1. orthorhombic Al2 Cu3 Ni3 [Pmmm, no. 47]: r2SCAN meta-GGA mean Bader charge (Ni) -0.80 e, mean Bader charge (Cu) -0.45 e, mean Bader charge (Al) 1.87 e
2. monoclinic Ca3 Ge2 P4 [P21/c, no. 14]: r2SCAN meta-GGA mean Bader charge (Ca) 1.47 e, mean Bader charge (Ge) 0.53 e, mean Bader charge (P) -1.36 e
3. orthorhombic B2 C2 Sc1 [Pbam, no. 55]: r2SCAN meta-GGA mean Bader charge (Sc) 1.73 e, mean Bader charge (B) 1.22 e, mean Bader charge (C) -2.08 e
4. cubic Al1 Co1 Hf1 Rh1 [F-43m, no. 216]: r2SCAN meta-GGA mean Bader charge (Hf) 1.61 e, mean Bader charge (Co) -0.89 e, mean Bader charge (Rh) -2.21 e, mean Bader charge (Al) 1.49 e
5. tetragonal Al1 Au4 Mg3 [P4/mmm, no. 123]: r2SCAN meta-GGA mean Bader charge (Mg) 1.63 e, mean Bader charge (Au) -1.63 e, mean Bader charge (Al) 1.65 e
6. orthorhombic F5 Na1 S1 [Pnma, no. 62]: r2SCAN meta-GGA mean Bader charge (Na) 0.92 e, mean Bader charge (S) 2.44 e, mean Bader charge (F) -0.67 e
7. tetragonal Ge1 Mg1 Pt5 [P4/mmm, no. 123]: r2SCAN meta-GGA mean Bader charge (Mg) 1.67 e, mean Bader charge (Pt) -0.49 e, mean Bader charge (Ge) 0.79 e
8. orthorhombic Mn1 O4 Se1 [Pmn21, no. 31]: r²SCAN+U mean Bader charge (Mn) 1.63 e, mean Bader charge (Se) 2.98 e, mean Bader charge (O) -1.15 e